{"formula": "Si2N2O", "sg": "Cmc21", "case": "B on Si's site next to C on N's site, in its lowest form at each charge", "xc": "DD-r²SCAN", "remark": "not checked against measurements", "lowest principal value of the elastic dipole (positive if it expands the crystal) (charge 0) [eV]": -26.6, "middle principal value of the elastic dipole (positive if it expands the crystal) (charge 0) [eV]": -5.8, "highest principal value of the elastic dipole (positive if it expands the crystal) (charge 0) [eV]": 3.2}
{"formula": "BN (boron nitride)", "sg": "F-43m, #216", "case": "Fe at an interstitial site (Fe_i), in the lowest form on its migration path", "xc": "DFT-HSE06", "remark": "a rival form or path lies close; not checked against measurements", "lowest principal value of the elastic dipole (positive if it expands the crystal) (charge 0) [eV]": 25.8, "middle principal value of the elastic dipole (positive if it expands the crystal) (charge 0) [eV]": 48.0, "highest principal value of the elastic dipole (positive if it expands the crystal) (charge 0) [eV]": 48.0}
{"formula": "zinc-blende indium monophosphide", "case": "Pd atom occupying an In lattice site (Pd_In), in its lowest form at each charge", "xc": "DD-r²SCAN", "remark": "the same atoms are lower as another defect; the spin is unsure", "lowest principal value of the elastic dipole (positive if it expands the crystal) (charge +1, Fermi level at the valence band top) [eV]": -8.2, "middle principal value of the elastic dipole (positive if it expands the crystal) (charge +1, Fermi level at the valence band top) [eV]": -3.9, "highest principal value of the elastic dipole (positive if it expands the crystal) (charge +1, Fermi level at the valence band top) [eV]": -3.9}
{"formula": "MgO (magnesium monoxide)", "sg": "Fm-3m, #225", "case": "complex formed by a Li atom occupying a Mg lattice site and a Li atom occupying a Mg lattice site (Li_Mg–Li_Mg), in its lowest form at each charge", "xc": "HSEsol", "remark": "the supercell may bias an open shell's anisotropy; not checked against measurements", "lowest principal value of the elastic dipole (positive if it expands the crystal) (charge -1, Fermi level at the valence band top) [eV]": -2.9, "middle principal value of the elastic dipole (positive if it expands the crystal) (charge -1, Fermi level at the valence band top) [eV]": 0.4, "highest principal value of the elastic dipole (positive if it expands the crystal) (charge -1, Fermi level at the valence band top) [eV]": 3.5}